DFT results

Os substituting for Fe in ScFeAl5 in P4/mmm (1 in 4) was studied in DFT-r2SCAN, where its a equals 4.150 angstrom, its c-axis length equals 6.640 angstrom, its mean dopant-site bond length (CN = 8) equals 2.499 angstrom and its relative change in volume per atom equals 1.714 %.

Zn8S5Se3 in R3m was studied in DFT-PBEsol, where its theoretical widest band gap in the vicinity of the Fermi level equals 1.360 eV and its theoretical E_gap (HOMO-LUMO) equals 1.360 eV.

Within HSE06+D3(BJ), Ga4Se3S in P-6m2 is found to have a theoretical widest band gap in the vicinity of the Fermi level of 1.789 eV and a theoretical E_gap (HOMO-LUMO) of 1.789 eV.

A (001)-oriented surface of IrBi2 in #12 (t_film = 11.4 Å) was studied in DFT-PBEsol, where its workfunction equals 3.96 eV.